Calculated properties

monoclinic ordered HfSn₀.₅Ge₀.₅O₄ (Pm), point defect Ta_Sn, sublattice concentration 1/4 by r2SCAN+D3(BJ)-ATM -> substitution energy -2.57 eV
orthorhombic AuCu₂Zn (Pmmm), point defect Ga_Cu, sublattice concentration 1/16 by MACE-MPA-0 (machine-learned potential) -> substitution energy -0.06 eV